Simulation summary

Within DFT (PBEsol), the band of the O-H stretch of hydrogen-bonded OH bonded to Si (one mode per cell) at the reacting site after the step O-HfI3* + H2S → O-HfI2(SH)* + HI (earlier: HfI4 binds at O-H and loses I as HI) on hydroxylated α-cristobalite SiO$_2$(101) (single silanols, 4.9 OH/nm²) (1.6 nm² supercell) (remark: not checked against measurements; the product may have lower forms; rough, from few k-points) is found to have an I$_{IR}$ per cell (in-plane, x + y) of 1400 km/mol.